Calculated properties

RuCp2 adsorbed on amorphous Si3N4 with 4.3 NH2 and 4.3 NH per nm², coverage 0.86 per nm², intact; r2SCAN+rVV10 (remark: not checked against measurements; one small patch, and a learned potential made the glass; the surface is metastable, as it has a lower form); adsorption energy E<sub>ads</sub> (negative = exothermic): -0.79 eV
GaEt3 adsorbed on a free monolayer of MoS2, coverage 0.72 per nm², intact; HSE06-D3//r2SCAN+rVV10 (remark: not checked against measurements); adsorption energy E<sub>ads</sub> (negative = exothermic): -1.03 eV
AlFI<sub>2</sub> on Al-terminated Al<sub>3</sub>Ta(110); optB88-vdW//rev-vdW-DF2 (remark: the same calculation in rev-vdW-DF2 missed its lab check); E<sub>ads</sub> (negative if bound): -2.63 eV; energy of formation from Al(s), HF(g), HI(g) and H<sub>2</sub>(g): -5.94 eV
CH<sub>3</sub>CHCH<sub>2</sub> adsorbed on the Mo/N-terminated (001) surface of β-Mo<sub>2</sub>N; optB88-vdW//rev-vdW-DF2 (remark: the same calculation in rev-vdW-DF2 missed its lab check); E<sub>ads</sub> (negative if bound): -1.40 eV; formation energy (reference species: CH<sub>4</sub>(g), H<sub>2</sub>(g)): 1.40 eV
TiBr<sub>4</sub> on mono-H-terminated Si(100)-(2×1), both dimer atoms carrying one H each, coverage 0.85 per nm², intact; rev-vdW-DF2//r2SCAN+rVV10 (remark: not checked against measurements); adsorption energy E<sub>ads</sub> (negative = exothermic): -0.38 eV
clean c-TaN(100) substrate, distorted, after SiH<sub>2</sub> adsorption, coverage 0.65 per nm², intact; rev-vdW-DF2 (remark: the same calculation in r2SCAN+rVV10 missed its lab check; the thin slab distorts; the surface is metastable, as it has a lower form; a bond of the surface opens); adsorption energy E<sub>ads</sub> (negative = exothermic): -3.76 eV
HfCl<sub>4</sub> on α-cristobalite SiO<sub>2</sub> (101) with 4.9 CH<sub>3</sub> groups bonded to Si per square nanometre, coverage 0.61 per nm², intact; r2SCAN+rVV10 (remark: not checked against measurements); adsorption energy E<sub>ads</sub> (negative = exothermic): -0.32 eV
O2 adsorbed on Ru(0001) precovered with 1.3 (EtCp) per nm², 1.59 nm² cell; RPBE//rev-vdW-DF2 (remark: the same calculation in rev-vdW-DF2 missed its lab check on clean surfaces; an adsorbed state may be short-lived; only a state on top of the layer, and a chemisorbed one may have been missed); E<sub>ads</sub> (negative if bound): 0.02 eV
TiCl4 adsorbed on hydroxylated α-Al2O3(1-102), with 4.1 terminal OH and 4.1 bridging OH per nm², coverage 0.82 per nm², intact; HSE06-D3//r2SCAN+rVV10 (remark: not checked against measurements; a bond of the surface opens); adsorption energy E<sub>ads</sub> (negative = exothermic): -2.86 eV
atomic F adsorbed on amorphous HfO2 with 6.7 OH per nm², coverage 0.84 per nm²; ωB97M-V//r2SCAN+rVV10 (remark: not checked against measurements; one small patch, and a learned potential made the glass); adsorption energy E<sub>ads</sub> (negative = exothermic): -2.52 eV; adsorption energy per half F<sub>2</sub> molecule consumed, free F<sub>2</sub> as reference: -1.70 eV
CH<sub>3</sub>(ads) on TiN(111) with NH termination, one NH on every next nitrogen lattice site, coverage 1.08 per nm², intact; r2SCAN+rVV10 (remark: not checked against measurements; an idealized termination; at best metastable, as a reacted form is lower in r2SCAN+rVV10; a bond of the surface opens); adsorption energy E<sub>ads</sub> (negative = exothermic): -1.30 eV
(benzene)(1,3-cyclohexadiene)ruthenium adsorbed on Mo(110), with half a layer of O in threefold hollows (2×1), coverage 0.89 per nm², intact; r2SCAN+rVV10 in VASP (remark: not checked against measurements; partly dissociated, with a bond stretched by over 18%; at best metastable, as a reacted form is lower in r2SCAN+rVV10); adsorption energy E<sub>ads</sub> (negative = exothermic): -1.12 eV
CoCp2 adsorbed on bare anatase TiO2(101), coverage 0.86 per nm², intact; RPBE-D3//r2SCAN+rVV10 (remark: not checked against measurements; the gap nearly closes, so it's sensitive to the cell and method); adsorption energy E<sub>ads</sub> (negative = exothermic): -1.34 eV
WF<sub>4</sub>* on W(110); r2SCAN+rVV10//rev-vdW-DF2 (remark: the same calculation in rev-vdW-DF2 missed its lab check); E<sub>ads</sub> (negative if bound): -4.85 eV; formation energy relative to W(s), HF(g) and H<sub>2</sub>(g): -4.57 eV
Pt(MeCp)Me3 adsorbed on bare amorphous InGaZnO4, coverage 0.86 per nm², intact; RPBE-D3//r2SCAN+rVV10 (remark: not checked against measurements; one small patch, and a learned potential made the glass); adsorption energy E<sub>ads</sub> (negative = exothermic): -1.29 eV
Si<sub>2</sub>H<sub>6</sub> on mono-Cl-terminated Ge(100)-(2×1), both dimer atoms carrying one Cl each, coverage 0.78 per nm², intact; r2SCAN+rVV10 (remark: not checked against measurements; at best metastable, as a reacted form is lower in r2SCAN+rVV10); adsorption energy E<sub>ads</sub> (negative = exothermic): -0.23 eV